Simulation summary

H-loss step SiH2Br2* → SiHBr2* + H* on the ScSi(010) slab (Sc/Si-terminated, bulk cell edges c < a < b) / r2SCAN+rVV10//rev-vdW-DF2 (remark: not checked against measurements; an adsorbate has partly split) / reaction energy at infinite separation of the adsorbed species: 0.66 eV
orthorhombic Si2N2O in No. 36, vanadium replacing Si, charge 0, spin 1/2, about C1 symmetry, nucleus: Si with 1 O at 1.62 Å and 3 N at 1.71 to 1.73 Å, 3.07 Å from the atom with the most spin / hybrid DFT (HSE06) (remark: the isotropic part lacks core polarization) / Fermi-contact hyperfine coupling a for silicon-29: -10.3 MHz / anisotropic HF interaction constant b for ²⁹Si (defined by A∥ = a + 2b): -0.72 MHz